We ran PBE+D3(BJ) on Ba3ZnP2S [P4/mmm] (at p = 1 GPa) (remark: without LO-TO splitting) and found that its maximum zone-center phonon frequency (no LO-TO splitting) is 414 1/cm.

We ran PBEsol on PtSi [Pm-3m] (at 1.5 GPa) (remark: without LO-TO splitting) and found that its maximum zone-center phonon frequency (no LO-TO splitting) is 120 1/cm.

We ran PET-OMat-S (machine-learned potential) on ordered Ga0.5Al0.5N [P3m1] (+2% (0001) biaxial strain) (remark: without LO-TO splitting) and found that its maximum zone-center phonon frequency (no LO-TO splitting) is 672 1/cm.

When NaLiBi2O6 [R3] is calculated with MACE-MPA-0 (machine-learned potential) (remark: without LO-TO splitting), the maximum zone-center phonon frequency (no LO-TO splitting) is 561 1/cm.